First-principles data

SiGe [Imm2], Sn substituting for Ge (site 3 of 3), 1 in 15 by PET-OMat-S (machine-learned potential) -> substitution energy 0.41 eV
rhombohedral Li2CdZnF6 [R3], Na substitutional on Li (NaLi) (3-fold site), 1 in 8 by PBE -> computed widest gap near the Fermi level 3.895 eV, computed gap between filled and empty levels 3.895 eV
cubic SrTiO3 [Pm-3m], neutral Ti-on-Sr antisite defect (TiSr), 35-atom cell, from the pure elements by MACE-MPA-0+D3(BJ) (machine-learned potential) -> formation energy 4.80 eV
Sc3GaO6 [R3] by PBEsol -> energy of mixing from Ga2O3 and Sc2O3 in the R-3 structure 16.95 meV/atom
orthorhombic MnFe2Pt [Pmm2] by PBE -> density of states within about 0.4 eV of the Fermi level 0.917 states/eV per atom, spin polarisation near the Fermi level -19.72 %, largest spin moment on one atom 3.335 μB
monoclinic BiSbSTe2 [C2/m], (010) facet, 8.4 Å film by LDA -> computed smallest direct gap 0.919 eV
orthorhombic MgZnGeO4 [Imma], Cu substitutional on Zn (CuZn), 1 in 4 by r2SCAN -> net spin moment of the cell 1 μB, largest spin moment on one atom 0.686 μB
orthorhombic MgGeN2 [Pna21], (100) facet, 5.6 Å film by PBE -> ionization potential 4.93 eV
cubic K3Sb [Fm-3m] by HSE06 -> computed band gap 1.85 eV [experiment: band gap 1.4 eV (cubic, p-type)]
trigonal Pt2Al3 [P-3m1] by LDA -> density of states within about 0.2 eV of the Fermi level 0.172 states/eV per atom
orthorhombic Si2CGe [Pmm2], B substitutional on Si (BSi) (next to 2 Ge and 2 Si), 1 in 16 by GFN1-xTB (tight binding) -> density of states within about 0.4 eV of the Fermi level 0.173 states/eV per atom
hexagonal TiMoTe4 [P-6m2] by PBEsol -> density of states within about 0.4 eV of the Fermi level 0.424 states/eV per atom
In2SeS [R3m], sheet, 2 layers by LDA -> ionization potential 5.92 eV
moissanite-6H (SiC), P substitutional on Si (PSi) (site 1 of 3), 16.7% P by PBE -> lattice constant a 3.096 Å, lattice constant c 15.01 Å, mean distance from the doped site to its 4 nearest neighbours 1.857 Å, change in volume per atom -1.108 %
alpha-SnS [Pnma], (110) surface, 7.6 Å film by PBE -> ionization potential 5.15 eV [experiment: SnS (Pnma): ionisation energy 4.71 eV (single crystal, 300 K, XPS)]
cubic SnSi3Ge4 [P-43m] by HSEsol -> computed band gap 0.69 eV